Computed values

We ran r2SCAN+D3(BJ) on monoclinic C10H4N2S2 (P2_1/c) (+2% equibiaxial strain in (010)) and found that its electron effective mass m* is 2.48 m_e.
When cubic Cu4TaMg (F-43m) (+0.75% equibiaxial strain in (001)) is calculated with EAM (force field), the ΔE vs. the undeformed cell is 0.541 meV per atom and the average in-plane stress (σxx + σyy)/2 (tensile > 0) is 0.796 GPa.